Computed values

At the r²SCAN+rVV10 shifted to the HSE06 gap level, Ba2OBrF in P3m1 shows a refractive index for 589 nm light polarised normal to the c axis of 1.78 and a refractive index along the c axis at 589 nm of 1.81.
At the r²SCAN+rVV10 shifted to the HSE06 gap level, triclinic NbAsO4 in P-1 shows a refractive index at 589 nm for light polarized nearly perpendicular to the ab plane of 2.11, a 589 nm refractive index along an indicatrix axis inclined at 48° to a of 2.19 and an index of refraction at 35° to the b-axis for a wavelength of 589 nm of 2.41.
According to r²SCAN+rVV10 shifted to the HSE06 gap, Ir(SH)Se in P3m1 has a refractive index for 589 nm light polarised normal to the c axis of 3.47 and a refractive index along the c axis at 589 nm of 2.93.
At the r²SCAN+rVV10 shifted to the HSE06 gap level, KLiCe2Se4 in Cmcm shows an index of refraction for a-polarized light (589 nm) of 2.26, a n (E ∥ b, λ = 589 nm) of 2.22 and a refractive index along the c axis at 589 nm of 2.25.
According to r²SCAN shifted to the HSE06 gap with spin–orbit coupling, monoclinic Ba2Bi2O2Se3 in C2/m has a refractive index along the c axis at 589 nm of 2.52, a refractive index along a* (λ = 589 nm) of 4.13 and a n (E ∥ b, λ = 589 nm) of 4.65.
At the r²SCAN+rVV10 shifted to the HSE06 gap level, monoclinic Tl3Dy2SbTe6 in C2/m shows a 589 nm refractive index along an indicatrix axis inclined at 25° to a of 4.27, a n (λ = 589 nm, E at 43° to c) of 4.82 and a n (E ∥ b, λ = 589 nm) of 5.12.
At the r²SCAN shifted to the HSE06 gap with spin–orbit coupling level, Aurivillius-phase BaBi2Ta2O9 in I4/mmm shows a refractive index for 589 nm light polarised normal to the c axis of 2.41 and a refractive index along the c axis at 589 nm of 2.33.
At the r²SCAN+rVV10 shifted to the HSE06 gap level, orthorhombic K2LiMgCl5 in Cmc21 shows an index of refraction for a-polarized light (589 nm) of 1.65, a n (E ∥ b, λ = 589 nm) of 1.65 and a refractive index along the c axis at 589 nm of 1.64.
At the r²SCAN+U shifted to the HSE06 gap level, FeTc2F8 in P-1 shows an index of refraction at 38° to the b-axis for a wavelength of 589 nm of 1.81, a n (λ = 589 nm, E at 45° to c) of 1.89 and a 589 nm refractive index along an indicatrix axis inclined at 25° to a of 2.49.
At the r²SCAN+rVV10 shifted to the HSE06 gap level, monoclinic K2Ag2NpSe4 in C2/m shows an index of refraction at 589 nm for light polarized perpendicular to the ab-plane of 2.58, an index of refraction at 10° to the b-axis for a wavelength of 589 nm of 2.87 and a 589 nm refractive index along an indicatrix axis inclined at 10° to a of 3.07.
According to r²SCAN shifted to the HSE06 gap, orthorhombic AuCrGeSe3 in Cmcm has an index of refraction for a-polarized light (589 nm) of 4.84, a n (E ∥ b, λ = 589 nm) of 4.56 and a refractive index along the c axis at 589 nm of 5.05.
At the r²SCAN+rVV10 shifted to the HSE06 gap level, triclinic C11H9Cl2NO2 in P-1 shows an index of refraction at 29° to the b-axis for a wavelength of 589 nm of 1.53, a n (λ = 589 nm, E at 37° to c) of 1.87 and a 589 nm refractive index along an indicatrix axis inclined at 41° to a of 2.15.